Q: What does r2SCAN+rVV10 give for Sn2Zn2SbAs3 (space group C2, monoclinic)?
A: The κL along a at 300 K (BTE, r2SCAN) is 13.38 W/(m K), the κ_lat,b (300 K, BTE, r2SCAN) is 12.46 W/(m K), the lattice contribution to the c-axis thermal conductivity at 300 K from Boltzmann transport theory at the r2SCAN level is 13.37 W/(m K), the phonon mean-free-path at a normalised accumulated thermal conductivity of 0.5 at 300 K (Peierls–Boltzmann equation, r²SCAN) is 216.8 nm, the average lattice thermal conductivity κL at 300 K without isotope scattering (Boltzmann transport equation, r2SCAN) is 13.32 W/(m K) and the four-phonon contribution to the total scattering rate of heat-carrying phonons at 300 K (BTE, r2SCAN) is 10.8 %.